Calculated properties

| compound | space group | method | energy of formation [eV per atom] |
|---|---|---|---|
| NbTaTi₂N₄ | P3m1, no. 156 | DFT (r2SCAN) | -1.2 |
| PoSe₂ | C2/m, no. 12 | PET-MAD-S 1.6+D3(BJ) (machine-learned potential) | 0.0 |
| CaIr2SiGe | I4mm | LAK | -0.9 |
| TaSiGe | P3₂12, no. 153 | DFT (LDA) | -0.4 |